| Crystal | Space group | System | experimental value | Method | Result |
|---|---|---|---|---|---|
| RbMn2Be2As3 | P4mm | - | - | r2SCAN+rVV10 | average volume per atom 19.9 Å3/atom |
| HfNiSn half-Heusler | - | - | - | r2SCAN | calculated smallest direct gap 1.40 eV |
| AgBiCs2F6 | Fm-3m, cubic | - | - | r2SCAN | calculated band gap 3.19 eV |
| HgPrTe3Tl | P63mc, hexagonal | - | - | r2SCAN+rVV10 | density 7.17 g/cm^3; energy relative to the most stable decomposition products 29 meV atom⁻¹ |
| AsCl5 | Pmmn, orthorhombic | - | - | rev-vdW-DF2 | average volume per atom 27.9 Å3/atom |
| GeO2 | I41/amd, tetragonal | ISPIN = 1 | GeO2 (phase not stated): density 4.25 g/cm³ | r2SCAN+U | density 5.60 g/cm^3 |
| Cl3OPa | C2/m, monoclinic | - | - | r2SCAN+rVV10 | average volume per atom 25.4 Å3/atom |
| BaZnBr4 | I41/amd | - | - | r2SCAN+rVV10 | net magnetic moment μ 0.00 μB/atom |